Computed values

amorphous indium-zinc oxide (2:1 In:Zn), O atom (bonded to 3 In and 1 Zn; 3.05 Å from the defect) at an O vacancy holding one H (charge -1; as H on metal; the missing O was bonded to 3 In; nearest metals In at 1.7 Å, In at 1.9 Å, In at 2.2 Å, In at 3.3 Å and In at 3.7 Å) / r2SCAN (remark: not checked against measurements; a learned potential made the glass; it may ionize in a larger cell; metals trap two of the electrons, and in HSE06 such forms are almost never as stable as charge +1; without the cell's charged background, about 0.2 eV higher per unit of positive charge; with the core hole its sign may differ) / initial-state O 1s binding energy relative to the average for oxygen in the defect-free film 0.00 eV / defect-induced initial-state shift in the O 1s binding energy of the same atom 0.04 eV
amorphous In-Ga-Zn oxide (In:Ga:Zn = 1:1:4), O atom (bonded to 1 In, 1 Ga and 1 Zn; 2.84 Å from the defect) at interstitial H (charge -1; as H on metal; nearest metals Zn at 1.6 Å, Zn at 1.7 Å, Ga at 3.0 Å, Ga at 3.1 Å and Zn at 3.6 Å) / r2SCAN (remark: not checked against measurements; a learned potential made the glass; usually not the lowest form at this charge; without the cell's charged background, about 0.2 eV higher per unit of positive charge; with the core hole its sign may differ) / initial-state O 1s binding energy relative to the average for oxygen in the defect-free film -0.15 eV / defect-induced initial-state shift in the O 1s binding energy of the same atom 0.20 eV
non-crystalline In–Ga–Zn oxide with [In]:[Ga]:[Zn] = 3:1:1, O atom (bonded to 3 In and 1 Ga; 3.64 Å from the defect) at an O vacancy holding two H (charge 0; as two H on metals; the missing O was bonded to 4 In; nearest metals In at 2.1 Å, In at 2.2 Å, In at 2.4 Å, In at 2.6 Å and In at 3.8 Å) / r2SCAN (remark: not checked against measurements; a learned potential made the glass; the structure isn't a minimum in HSE06; with the core hole its sign may differ) / initial-state O 1s binding energy relative to the average for oxygen in the defect-free film 0.25 eV / defect-induced initial-state shift in the O 1s binding energy of the same atom 0.00 eV
non-crystalline In–Ga–Zn oxide with [In]:[Ga]:[Zn] = 1:2:1, O atom (bonded to 3 Ga; 3.53 Å from the defect) at interstitial H (charge +1; as a hydroxyl; nearest metals Ga at 2.3 Å, Ga at 2.4 Å, In at 2.8 Å, Ga at 2.9 Å and In at 3.0 Å) / r2SCAN (remark: not checked against measurements; a learned potential made the glass; includes a lasting rearrangement of the glass; without the cell's charged background, about 0.2 eV higher per unit of positive charge; with the core hole its sign may differ) / initial-state O 1s binding energy relative to the average for oxygen in the defect-free film 0.03 eV / defect-induced initial-state shift in the O 1s binding energy of the same atom 0.08 eV
amorphous gallium-zinc oxide (1:5 Ga:Zn), O atom (bonded to 4 Zn; 3.20 Å from the defect) at an O vacancy (charge +2; the missing O was bonded to 1 Ga and 3 Zn; nearest metals Zn at 2.0 Å, Zn at 2.4 Å, Zn at 2.6 Å, Ga at 2.6 Å and Zn at 3.0 Å) / r2SCAN (remark: not checked against measurements; a learned potential made the glass; without the cell's charged background, about 0.2 eV higher per unit of positive charge; with the core hole its sign may differ) / initial-state O 1s binding energy relative to the average for oxygen in the defect-free film 0.03 eV / defect-induced initial-state shift in the O 1s binding energy of the same atom -0.01 eV
amorphous gallium-zinc oxide (1:2 Ga:Zn), O atom (bonded to 1 Ga and 3 Zn; 3.11 Å from the defect) at interstitial H (charge -1; as a hydroxyl; nearest metals Ga at 2.3 Å, Zn at 2.4 Å, Ga at 2.6 Å, Ga at 2.7 Å and Zn at 2.8 Å) / r2SCAN (remark: not checked against measurements; a learned potential made the glass; it may ionize in a larger cell; metals trap two of the electrons, and in HSE06 such forms are almost never as stable as charge +1; without the cell's charged background, about 0.2 eV higher per unit of positive charge; with the core hole its sign may differ) / initial-state O 1s binding energy relative to the average for oxygen in the defect-free film 0.25 eV / defect-induced initial-state shift in the O 1s binding energy of the same atom -0.21 eV
amorphous indium-zinc oxide (1:2 In:Zn), O atom (bonded to 2 In and 2 Zn; 3.46 Å from the defect) at an O vacancy (charge 0; the missing O was bonded to 2 In and 2 Zn; nearest metals In at 1.7 Å, Zn at 2.1 Å, Zn at 2.4 Å, In at 2.6 Å and Zn at 3.2 Å) / r2SCAN (remark: not checked against measurements; a learned potential made the glass; it may ionize in a larger cell; with the core hole its sign may differ) / initial-state O 1s binding energy relative to the average for oxygen in the defect-free film 0.28 eV / defect-induced initial-state shift in the O 1s binding energy of the same atom 0.14 eV
amorphous indium-gallium oxide (1:2 In:Ga), O atom (bonded to 2 In and 1 Ga; 2.72 Å from the defect) at an O vacancy holding one H (charge -1; as H on metal; the missing O was bonded to 2 Ga; nearest metals Ga at 1.4 Å, Ga at 1.7 Å, Ga at 2.6 Å, In at 2.9 Å and In at 3.5 Å) / r2SCAN (remark: not checked against measurements; a learned potential made the glass; metals trap two of the electrons, and in HSE06 such forms are almost never as stable as charge +1; without the cell's charged background, about 0.2 eV higher per unit of positive charge; with the core hole its sign may differ) / initial-state O 1s binding energy relative to the average for oxygen in the defect-free film -0.25 eV / defect-induced initial-state shift in the O 1s binding energy of the same atom -0.28 eV